According to DFT-HSE06, a Ga-for-Cd substitution (site 5 of 6) in Cd6SSe2Te3 in Cm (1 in 18) (remark: doubtful: it includes the strain energy of another functional's geometry) has a substitution energy of 1.35 eV.
At the DFT-PBEsol level, a Pb-for-Sn substitution in LiScPdSn in F-43m (1 in 8) shows a substitution energy of 0.79 eV.
According to DFT-PBEsol, a Cr-for-Ti substitution in TiRh3 in Pm-3m (1 in 8) has a substitution energy of 1.99 eV.
According to DFT (LDA), a Ba-for-Rb substitution (next to 3 Cu, 4 K, 4 Rb and 3 Sb) in Rb3K2CuSb2 in R-3m (1 in 12) (remark: doubtful: it includes the strain energy of another functional's geometry) has a substitution energy of 0.24 eV.
According to DFT-HSE06, Fe substituting for Pt in Y2Pt2Sn in P4/mbm (1 in 12) (remark: doubtful) has a substitution energy of 2.70 eV.
According to PET-OMAD-S (machine-learned potential), Zr substituting for Nb in V3TaNb2C6 in P-1 (1 in 4) has a substitution energy of -0.62 eV.
According to PET-OMat-S (machine-learned potential), a Ba-for-Ca substitution in CaCu3O4 in Cmmm (1 in 4) has a substitution energy of 0.75 eV.
According to DFT-r2SCAN, Ge substituting for Sb (4-fold site) in BaPdAgSb2 in Cmme (1 in 12) has a substitution energy of 0.47 eV.
According to DFT-r2SCAN, an Os-for-Fe substitution in Ta3W2Fe in P4/mmm (1 in 4) has a substitution energy of -1.23 eV.
At the N12 level, Cr substituting for Fe in Y2FeIr4P3 in P-4m2 (1 in 4) (remark: doubtful: it includes the strain energy of another functional's geometry) shows a substitution energy of -0.03 eV.
At the DFT (LDA) level, Pb substituting for In (site 2 of 2) in CdIn2Se4 in Fmm2 (1 in 8) (remark: doubtful: it includes the strain energy of another functional's geometry) shows a substitution energy of 1.27 eV.
According to DFT-PBEsol, a S-for-N substitution in Ti3Zn3N in Fd-3m (1 in 4) has a substitution energy of 0.93 eV.
At the PET-OMat-S (machine-learned potential) level, a Pb-for-Ag substitution in Co2NiAg in I4/mmm (1 in 9) shows a substitution energy of 0.41 eV.
According to DFT-HSE06, a Na-for-Ga substitution (site 2 of 2) in alpha′-digallium trisulfide in Cc (1 in 12) has a substitution energy of 0.90 eV.
At the DFT-PBEsol level, Si substituting for C in Nb2C in Pnma (1 in 8) shows a substitution energy of 2.99 eV.
At the DFT-HSE06 level, a S-for-Te substitution (site 2 of 2) in Ba4SeTe3 in Pmmm (1 in 12) shows a substitution energy of -0.38 eV.